Be<sub>2</sub>MgCs<sub>2</sub>S<sub>4</sub> (#12)
functional: r2SCAN meta-GGA
energy of formation: -1.36 eV per atom

Au<sub>6</sub>Ag<sub>3</sub>Mn (#2)
functional: r2SCAN meta-GGA
energy of formation: -0.12 eV per atom

GaAu<sub>6</sub>AgBa<sub>2</sub> (#166)
functional: r2SCAN meta-GGA
energy of formation: -0.51 eV per atom

NiPS<sub>3</sub> (#148)
functional: r²SCAN+rVV10
energy of formation: -0.43 eV per atom

Pt<sub>2</sub>SrO<sub>4</sub> (#2)
functional: r2SCAN meta-GGA
energy of formation: -1.45 eV per atom

MoNb<sub>2</sub>Se<sub>2</sub>S<sub>4</sub> (#8)
functional: r²SCAN+rVV10
energy of formation: -1.07 eV per atom

CaBaGeO<sub>4</sub> (#11)
functional: r2SCAN meta-GGA
energy of formation: -2.70 eV per atom

PtPdFe<sub>2</sub> (#123)
functional: r2SCAN meta-GGA
energy of formation: -0.24 eV per atom

Cu<sub>8</sub>Si (#139)
functional: r2SCAN meta-GGA
energy of formation: -0.03 eV per atom

UAg<sub>5</sub>Cl<sub>12</sub> (#2)
functional: r²SCAN+rVV10
energy of formation: -1.08 eV per atom

Sn<sub>2</sub>GaNaBr<sub>6</sub> (#146)
functional: r²SCAN+rVV10
energy of formation: -0.91 eV per atom

Au<sub>3</sub>Ba<sub>3</sub>O (#12)
functional: r2SCAN meta-GGA
energy of formation: -1.29 eV per atom

TiAgZn4 (P4/mmm)
functional: r2SCAN meta-GGA
energy of formation: -0.12 eV per atom

Mo<sub>2</sub>MnBa<sub>3</sub>O<sub>9</sub> (#5)
functional: r²SCAN+U
energy of formation: -2.64 eV per atom

BiZr<sub>2</sub>As (#194)
functional: r2SCAN meta-GGA
energy of formation: -0.97 eV per atom

Ni<sub>4</sub>CaO<sub>6</sub> (#63)
functional: r²SCAN+U
energy of formation: -1.47 eV per atom

C15H11IO2S (P-1)
functional: r²SCAN+rVV10
energy of formation: -0.05 eV per atom

C<sub>11</sub>H<sub>11</sub>IN<sub>4</sub>O (#2)
functional: r²SCAN+rVV10
energy of formation: -0.10 eV per atom

Sn<sub>2</sub>Co<sub>4</sub>YGe<sub>4</sub> (#121)
functional: r2SCAN meta-GGA
energy of formation: -0.23 eV per atom

Sc2Ti2C3 (C2/m)
functional: r2SCAN meta-GGA
energy of formation: -0.76 eV per atom

RhCuTl<sub>2</sub>Br<sub>6</sub> (#225)
functional: r²SCAN+rVV10
energy of formation: -0.64 eV per atom

RhFr<sub>3</sub>F<sub>7</sub> (#127)
functional: r2SCAN meta-GGA
energy of formation: -2.50 eV per atom

NiMnGe (#189)
functional: r2SCAN meta-GGA
energy of formation: -0.33 eV per atom

CsRbSiTeS2 (C2/m)
functional: r²SCAN+rVV10
energy of formation: -1.16 eV per atom

SnIn<sub>2</sub>Cu<sub>2</sub> (#15)
functional: r2SCAN meta-GGA
energy of formation: 0.05 eV per atom

GaNbTiC (#186)
functional: r2SCAN meta-GGA
energy of formation: -0.76 eV per atom

Al<sub>2</sub>MnTa (#99)
functional: r2SCAN meta-GGA
energy of formation: -0.16 eV per atom

C<sub>22</sub>H<sub>20</sub>Br<sub>2</sub>N<sub>4</sub>O<sub>6</sub>S<sub>2</sub> (#2)
functional: r²SCAN+rVV10
energy of formation: -0.15 eV per atom

MoCoRa<sub>2</sub>O<sub>6</sub> (#225)
functional: r²SCAN+U
energy of formation: -2.40 eV per atom

CuGdI (#12)
functional: r²SCAN+rVV10
energy of formation: -0.85 eV per atom

GaCaI<sub>3</sub> (#12)
functional: r²SCAN+rVV10
energy of formation: -1.19 eV per atom

NpNaSeS (#160)
functional: r²SCAN+rVV10
energy of formation: -1.74 eV per atom